r2SCAN+U predicts that triclinic Cu2NiTi3P6O24 (space group #1) has a magnetic moment of 0.00 μB/atom. r2SCAN+rVV10 gives orthorhombic NbCuFr2S4 (space group #70) a Cu 3d PDOS per atom integrated over occupied states of 9.6, an occupied Cu 3d band center relative to the valence band maximum of -1.97 eV, a Nb 4d PDOS per atom integrated over occupied states of 4.0, a S 3p PDOS per atom integrated over occupied states of 4.8 and an occupied S 3p band center relative to the valence band maximum of -2.50 eV. r²SCAN predicts that Nb4W5 (space group I4/mmm) has a G-modulus of 92.4 GPa, an elastic modulus (E) of 247 GPa, a ν of 0.34, a mass per unit volume of 14.3 g cm⁻³, a bulk modulus B of 250 GPa and a universal elastic anisotropy index of 0.33. r²SCAN gives WAl6 (space group Cmcm) a W 5d PDOS per atom integrated over occupied states of 5.7, a centre of gravity of the occupied W 5d states with respect to the Fermi energy of -2.10 eV, an Al 3p PDOS per atom integrated over occupied states of 2.0 and a centre of gravity of the occupied Al 3p states with respect to the Fermi energy of -3.80 eV. r²SCAN gives tetragonal SnAl2Ga2 (space group #127) a ΔHf of 0.16 eV per atom. r2SCAN+rVV10 gives triclinic C16H16N4O4 (space group #2) a stiffness coefficient c11 of 79.4 GPa, a stiffness coefficient c12 of 41.7 GPa, a stiffness coefficient c13 of 35.5 GPa, a stiffness coefficient c22 of 42.7 GPa, a stiffness coefficient c23 of 32.0 GPa and a stiffness coefficient c33 of 46.6 GPa. r2SCAN+U+rVV10 shifted to the HSE06 gap predicts that trigonal Sn2MnI6 (space group #162) has a n∞ of 2.49, an optical permittivity ε_opt of 6.21, a refractive index at 589 nm of 2.72, a birefringence Δn at long wavelengths of 0.121, a birefringence at 589 nm of 0.176 and a direct absorption onset at α = 1 μm⁻¹ of 3.00 eV. r2SCAN+rVV10 predicts that hexagonal AuLa3SiSe7 (space group #173) has a VB1–VB2 splitting of 0.00 eV.